DFT results

crystal & space group & case & functional & remark & log10 of the carbon solubility (atoms per host atom) at 100 °C & log10 of the carbon solubility (atoms per host atom) at 400 °C \\
\hline
Re & P6$_{3}$/mmc & carbon at an interstitial site (C$_{\mathrm{i}}$), in 1 bar CH$_{4}$ + 1 bar H$_{2}$, provided no compound precipitates & r2SCAN+rVV10 on rescaled r2SCAN geometries & the same calculation in r2SCAN missed its lab check on heats of solution & -8.3 & -2.4 \\